Calculated properties

We ran r²SCAN on HfPt5Sb (P4/mmm) and found that its EFG tensor eigenvalue Vzz for Hf is -5.04 ×10²¹ V/m², its magnitude of CQ(Hf) is 410 MHz and its highest zero-field quadrupole resonance frequency of the Hf nuclei is 88.0 MHz.
When Ta on Nb's site in Nb2P4O15 (P21) (site 2a at 0.2 0 0.4, in the growth that favours it most) is calculated with r²SCAN with HSE06 band edges (remark: further charges may be stable), the defect formation enthalpy with the Fermi energy at midgap is 0.22 eV.
We ran r²SCAN on YBiV2O8 (I-4m2) and found that its rms vibrational amplitude of yttrium along a single axis at T = 0 K is 0.036 Å, its rms vibrational amplitude of bismuth along a single axis at T = 0 K is 0.032 Å, its rms vibrational amplitude of vanadium along a single axis at T = 0 K is 0.037 Å and its rms vibrational amplitude of oxygen along a single axis at T = 0 K is 0.063 Å.
We ran r²SCAN+U on GdFeO3-type BiMnO3 and found that its EFG tensor eigenvalue Vzz for Bi is -11.6 ×10²¹ V/m², its Bi quadrupolar asymmetry parameter ηQ is 0.45, its magnitude of CQ(Bi) is 118 MHz, its highest zero-field quadrupole resonance frequency of the Bi nuclei is 19.3 MHz, its EFG tensor eigenvalue Vzz for Mn is -0.92 ×10²¹ V/m² and its Mn quadrupolar asymmetry parameter ηQ is 0.66.
When AgAuY2 (P4/mmm) is calculated with r²SCAN, the EFG tensor eigenvalue Vzz for Au is 5.48 ×10²¹ V/m² and the Au quadrupolar asymmetry parameter ηQ is 0.00.
When FeCoGa2 (P4/mmm) is calculated with r²SCAN + SOC, the Fe orbital moment for magnetization along the c axis is 0.047 Bohr magnetons and the orbital moment μL of Fe with magnetisation parallel to [110] is 0.050 Bohr magnetons.
When In0.3125Al0.4375Ga0.25As0.1875P0.8125/AlAs0.875P0.125 on GaAs(001) is calculated with HSE06 + SOC, the CBO (AlAs0.875P0.125 − In0.3125Al0.4375Ga0.25As0.1875P0.8125) is -0.150 eV.
We ran r²SCAN with HSE06 band edges on Sb on Ge's site in Bi2Ge3O9 (P63/m) (in the growth that favours it most) and found that its defect formation energy of the +1 charge state for EF at the valence band edge is -0.89 eV, its defect formation energy of the 0 charge state for EF at the valence band edge is 1.79 eV and its defect formation energy of the -1 charge state for EF at the valence band edge is 3.97 eV.
When Pd2Pt4SiY2 (I4/mmm) is calculated with r²SCAN, the EFG tensor eigenvalue Vzz for Pt is -8.52 ×10²¹ V/m² and the Pt quadrupolar asymmetry parameter ηQ is 0.93.
We ran r²SCAN + SOC on CuGe2LaMn (I-4m2) and found that its La orbital moment for magnetization along the c axis is -0.003 Bohr magnetons, its Mn orbital moment for magnetization along the c axis is 0.009 Bohr magnetons, its orbital moment of La for a-axis magnetisation is 0.000 Bohr magnetons and its orbital moment of Mn for a-axis magnetisation is 0.009 Bohr magnetons.
When a ScRh3 (111) (Pm-3m)/SiO2 (10-10) (P3221) stack is calculated with r²SCAN+rVV10 (remark: this method failed a lab check: work of separation), the ideal work of separation is 2.39 J m⁻².
We ran r²SCAN + SOC on I6MgMn2 (C2/m) and found that its MAE density is 0.0097 MJ/m³ and its E_MCA is 0.0093 meV per magnetic atom.
When holes in SrCuScS3 (Cmcm) is calculated with HSE06 + SOC, the maximum PF/τ at room temperature is 7.6 ×10¹⁰ W/(m K² s), the maximum PF/τ at 600 K is 24 ×10¹⁰ W/(m K² s) and the maximum PF/τ at 900 K is 41 ×10¹⁰ W/(m K² s).
We ran r²SCAN on Ba5Si2Bi (I4/mcm) and found that its ΔHf is -0.71 eV atom⁻¹.
We ran r²SCAN on Y3Au2Zn3 (Cmcm) and found that its EFG tensor eigenvalue Vzz for Au is 25.6 ×10²¹ V/m², its Au quadrupolar asymmetry parameter ηQ is 0.49, its magnitude of CQ(Au) is 338 MHz and its highest zero-field quadrupole resonance frequency of the Au nuclei is 176 MHz.
When a Si channel with an AlO1.29N0.14 dielectric is calculated with r²SCAN (remark: a learned potential made the glass; this method failed its lab check), the dielectric film density is 3.122 g/cm³ and the optical permittivity of the dielectric is 2.936.
When AgBa2Mg (R3m) is calculated with r²SCAN+rVV10, the magnetic moment per atom is 0.00 μB/atom.
When K4Rh3IrO8 (R-3m) is calculated with r²SCAN, the EFG tensor eigenvalue Vzz for Rh is -1.31 ×10²¹ V/m², the Rh quadrupolar asymmetry parameter ηQ is 0.44, the EFG tensor eigenvalue Vzz for Ir is 1.60 ×10²¹ V/m², the Ir quadrupolar asymmetry parameter ηQ is 0.00, the magnitude of CQ(Ir) is 31.5 MHz and the highest zero-field quadrupole resonance frequency of the Ir nuclei is 15.7 MHz.
We ran HSE06 + SOC on hole carriers in Bi6GeSe10 (R-3m) and found that its maximum PF/τ at room temperature is 14 ×10¹⁰ W/(m K² s).
We ran r²SCAN on the 193Ir Mössbauer spectrum of GaIrPtTi (I-4m2) and found that its ΔEQ(Ir) is -0.66 mm/s, its EFG tensor eigenvalue Vzz for Ir is -4.30 ×10²¹ V/m² and its Ir quadrupolar asymmetry parameter ηQ is 0.00.
When Fe2(SO4)3 (R-3) (at 300 K) is calculated with r²SCAN+U, the median mean free path (MFP) of heat-conducting phonons is 7.7 nm and the median heat-carrier lifetime is 3.1 ps.
When K3Y(BO3)2 (Pnnm) (at 300 K) is calculated with r²SCAN, the Γ_4ph as a percentage of Γ_total for heat-carrying phonons is 23 and the 100 × κC/(κP + κC) is 36.
We ran r²SCAN on amorphous Zr68P18Cu14 (remark: a learned potential made the glass; the density missed its lab check) and found that its mean coordination by solid-angle shells is 11.823 and its mean bond length by solid-angle shells is 3.029 Å.
When interstitial K in KSc2F7 (Cmmm) (in the growth that favours it most) is calculated with r²SCAN with HSE06 band edges (remark: further charges may be stable), the defect formation energy of the 0 charge state for EF at the valence band edge is 0.20 eV.